{"compound": "tetragonal C5Hf4Ta", "space_group": "I4/m", "method": "PET-OMat-S (machine-learned potential)", "VRH shear modulus G [GPa]": 181.2, "Hill Young's modulus E_H [GPa]": 436.8, "elastic modulus C11 [GPa]": 515.9, "elastic modulus C12 [GPa]": 121.6, "elastic modulus C13 [GPa]": 104.7, "elastic modulus C33 [GPa]": 529.8}
{"compound": "C3H5AuClN", "space_group": "P21/m", "system": "at 2 GPa", "method": "HSE06+D3(BJ)", "frequency of the lowest Γ-point optical mode (negative values denote imaginary frequencies) [cm^-1]": 37.14}